Computed values

| Compound | Symmetry | Case | Theory | Remark | Result |
|---|---|---|---|---|---|
| orthorhombic TiSnSe$_4$ (110) | Imma | film 7.8 angstroms in thickness | PBEsol | - | surface energy γ 0.30 J/m² |
| MoSi2-type OsAl$_2$ | - | -1.6% biaxial strain in the (001) plane | HSEsol | - | calculated max. energy gap near E$_F$ 0.993 eV; calculated occupied-unoccupied gap 0.993 eV |
| tetragonal Pt$_3$In$_5$Ga (100) | I$\bar{4}$m2 | film 9.1 angstroms in thickness | AM05 | doubtful: it includes the strain energy of another functional's geometry | surface energy γ 0.99 J/m² |
| triclinic Mg$_6$CdHgZn$_4$O$_{12}$ | P1 | - | PBEsol | doubtful | hole effective mass m$_h$* harmonically averaged over directions 1.049 m_0 |
| monoclinic Hf$_2$TiIrSi$_4$ | Pm | zirconium atom occupying a hafnium lattice site (site 1 of 2), 25% Zr doping | LDA (VWN) | - | density of states within about 0.4 eV of the Fermi energy 0.486 states/eV per atom |
| orthorhombic ordered W$_{0.5}$Mo$_{0.5}$ (001) | Imma | film 18.0 angstroms in thickness | r²SCAN | - | WF 4.73 eV |
| monoclinic ordered In$_{0.2}$Ga$_{0.8}$P | Cm | - | LDA | doubtful: it includes the strain energy of another functional's geometry | formation energy from the elements -0.35 eV/atom |
| tetragonal Ta$_2$NbC$_3$ | I4/mmm | - | SevenNet-0 (machine-learned potential) | - | lowest zone-center optical phonon frequency (negative if imaginary) 69.27 cm⁻¹ |